Computed values

formula; symmetry; case; observed; theory; remark; E_surf [J m⁻²]
bcc Fe; -; (110) surface plane, t_film = 16.0 Å; Fe (Im-3m): mean surface energy 1.95 J/m²; PBE; -; 2.45
ordered Ta₀.₅Nb₀.₅C; R3̄m, rhombohedral; (112̄0) surface plane, t_film = 6.3 Å; -; PET-OMat-S (machine-learned potential); -; 2.85
ordered Ga₀.₇₅Al₀.₂₅As; P3m1, trigonal; (112̄0) surface plane, t_film = 4.0 Å; -; r²SCAN; -; 0.57
ordered In₀.₂₅Ga₀.₂₅Al₀.₅N; I4̄, tetragonal; (100) surface plane, t_film = 11.3 Å; -; PET-OMAD-S (machine-learned potential); -; 2.50
Au₃In; I4/mmm, tetragonal; (100) surface plane, t_film = 6.2 Å; -; PBE; doubtful: it includes the strain energy of another functional's geometry; 0.69
beta-Sn; -; (100) surface plane, t_film = 8.7 Å; Sn (I41/amd): mean surface energy 0.69 J/m²; PET-OMat-S (machine-learned potential); -; 0.36
MgCd2O3; P3m1; (11-20) surface, 6.9 Å film; -; RPBE; doubtful: it includes the strain energy of another functional's geometry; 0.81
Ag₄Te₃; R3̄m, rhombohedral; (101̄1) surface plane, t_film = 7.2 Å; -; PBEsol; -; 0.25
Al2PAs; R3m; (11-20) surface, 5.9 Å film; -; revPBE; doubtful: it includes the strain energy of another functional's geometry; 0.74
hcp Ag; P63/mmc; (0001) surface, 14.4 Å film; Ag (Fm-3m): mean surface energy 1.14 J/m² (crystal-vapor); SCC-DFTB (tight binding); -; 1.07
Si3C2Ge; P3m1; (11-20) surface, 9.8 Å film; -; PBEsol; -; 0.84
NaCrSe₂; R3̄m, rhombohedral; (112̄0) surface plane, t_film = 5.6 Å; -; PBEsol; -; 0.77